Simulation summary

When zirconium-titanium-silicon metallic glass (56 at.% Zr, 33 at.% Ti and 11 at.% Si) is calculated with r2SCAN (remark: a learned potential made the glass), the Kubo-Greenwood resistivity at 300 K is 172 μΩ cm.
We ran r2SCAN on zirconium-silicon metallic glass (79 at.% Zr and 21 at.% Si) (remark: a learned potential made the glass) and found that its Kubo-Greenwood resistivity at 300 K is 179 μΩ cm.